r2SCAN meta-GGA run on IrAuGa in P4mm, (001) surface, slab: large finished: hydrogen adsorption energy calculated with the r²SCAN functional = -0.08 eV, oxygen adsorption energy calculated with the r²SCAN functional = 0.99 eV, difference in adsorption energies (H minus O) at the r²SCAN level = -1.08 eV
r2SCAN meta-GGA run on PdBi2 in Pa-3, (100) face, slab: large finished: hydrogen adsorption energy calculated with the r²SCAN functional = 0.50 eV, energy of adsorption of CO (r²SCAN meta-GGA) = -0.32 eV, r2SCAN adsorption energy of H relative to that of CO = 0.82 eV
r2SCAN meta-GGA run on hexagonal rhenium diboride, (10-10) face, slab: large finished: hydrogen adsorption energy calculated with the r²SCAN functional = -0.85 eV, sulfur adsorption energy calculated with the r²SCAN functional = -2.15 eV, difference in adsorption energies (H minus S) at the r²SCAN level = 1.30 eV
r2SCAN meta-GGA run on FePd3Pb in I4/mmm, (001) face, slab: large finished: hydrogen adsorption energy calculated with the r²SCAN functional = 0.12 eV, oxygen adsorption energy calculated with the r²SCAN functional = 1.87 eV, difference in adsorption energies (H minus O) at the r²SCAN level = -1.75 eV
r2SCAN meta-GGA run on MgV2B6 in R-3m, (11-23) face, slab: large finished: hydrogen adsorption energy calculated with the r²SCAN functional = -1.12 eV, nitrogen adsorption energy calculated with the r²SCAN functional = -1.33 eV, difference in adsorption energies (H minus N) at the r²SCAN level = 0.21 eV
r2SCAN meta-GGA run on zinc-blende cobalt mononitride, (111) face, slab: large finished: hydrogen adsorption energy calculated with the r²SCAN functional = -1.00 eV, sulfur adsorption energy calculated with the r²SCAN functional = -0.94 eV, difference in adsorption energies (H minus S) at the r²SCAN level = -0.06 eV
r2SCAN meta-GGA run on Ni2TlPb2Bi4 in Pmn21, (001) surface, slab: large finished: hydrogen adsorption energy calculated with the r²SCAN functional = 0.46 eV
r2SCAN meta-GGA run on Pd4VMo7N6 in P-6m2, (0001) face, slab: large finished: hydrogen adsorption energy calculated with the r²SCAN functional = -0.34 eV, sulfur adsorption energy calculated with the r²SCAN functional = -1.27 eV, difference in adsorption energies (H minus S) at the r²SCAN level = 0.92 eV
r2SCAN meta-GGA run on NaMoN2 in P63/mmc, (11-28) face, slab: large finished: hydrogen adsorption energy calculated with the r²SCAN functional = -1.00 eV, energy of adsorption of OH (r²SCAN meta-GGA) = -0.69 eV, r2SCAN adsorption energy of H relative to that of OH = -0.30 eV
r2SCAN meta-GGA run on ordered NiGe0.8Si0.2 in P21/c, (100) face, slab: large finished: hydrogen adsorption energy calculated with the r²SCAN functional = -0.26 eV, oxygen adsorption energy calculated with the r²SCAN functional = 0.49 eV, difference in adsorption energies (H minus O) at the r²SCAN level = -0.75 eV
r2SCAN meta-GGA run on Ni3Sb5 in Cmc21, slab: large finished: hydrogen adsorption energy calculated with the r²SCAN functional = 0.04 eV, energy of adsorption of CO (r²SCAN meta-GGA) = -1.03 eV, r2SCAN adsorption energy of H relative to that of CO = 1.07 eV
r2SCAN meta-GGA run on HfTiSiS2 in P4/nmm, (001) face, slab: large finished: hydrogen adsorption energy calculated with the r²SCAN functional = 0.35 eV, energy of adsorption of CO (r²SCAN meta-GGA) = -0.79 eV, r2SCAN adsorption energy of H relative to that of CO = 1.14 eV